DFT results

According to r2SCAN, ZnAl4As4S (R3m) (+0.8% biaxial strain in the (0001) plane) has a static dielectric constant of 10.3.
According to LDA, OsHBr6 (C2/m) (at 4 GPa) has a largest spin moment on one atom of 0.878 μB.
According to HSE06+D3(BJ), Se4I4Br3Cl (P1) has a formation energy of -0.29 eV/atom.
At the PBE0 level, ordered GeS0.375Se0.5Te0.125 (R3m) shows a theoretical band gap of 0.90 eV.
According to PET-OMAD-S (machine-learned potential), ordered Sn0.5Ge0.25Si0.25 (P-4m2) (-1% biaxial strain in the (001) plane) has an energy relative to the unstrained cell of 1.377 meV/atom and a mean in-plane stress, positive in tension of -0.803 GPa.
According to MN15, magnesium sulfate (MgSO4) (Cmcm) has a theoretical smallest direct gap of 9.631 eV.
According to r2SCAN, YAuP (P-6m2) has a density of states within about 0.2 eV of the Fermi level of 0.488 states/eV per atom, a mean Fermi velocity of 4.795 10⁵ m/s, a Drude plasma energy (mean over directions) of 4.122 eV, a Drude plasma energy (in the basal plane) of 3.992 eV, a Drude plasma energy (along c) of 4.371 eV and a resistivity times mean free path, ρλ (mean over directions) of 15.11 10⁻¹⁶ Ω m².
According to r2SCAN+SOC, TaSi4GeC4 (Cm) (remark: doubtful: it includes the strain energy of another functional's geometry) has a formation energy of 0.08 eV/atom.
According to BEEF-vdW, NiAs-type RhBi has a density of states within about 0.2 eV of the Fermi level of 0.684 states/eV per atom and a mean Fermi velocity of 5.940 10⁵ m/s.
According to MACE-MPA-0 (machine-learned potential), YPtAu2 (I4/mmm) has a volume of 19.1 Å³/atom.
At the HSE06 level, CuLuSe2 (P3m1) (on the lattice of CuGaSe2) shows a theoretical band gap of 1.18 eV.
According to LDA, TaW4 (R-3m) (+2% biaxial strain in the (11-20) plane) has a density of states within about 0.2 eV of the Fermi level of 0.388 states/eV per atom, an energy relative to the unstrained cell of 18.44 meV/atom and a mean in-plane stress, positive in tension of 9.033 GPa.
At the HSE06 level, AgCuIn2Te4 (I-42m) (-2% biaxial strain in the (001) plane) shows a volume of 31.8 Å³/atom.
According to r2SCAN, Zn3PdAg (C2/c) (on the lattice of Ni3PdAg) has a lowest optical phonon at the zone centre (negative if imaginary) of 64.23 cm⁻¹.
At the r2SCAN+SOC level, BaIrH6 (R-3m) shows a theoretical band gap of 0.00 eV.
According to HSE06, Hg4ZnS5 (I-4m2) (on the lattice of Cd4ZnS5) has a theoretical band gap of 0.84 eV.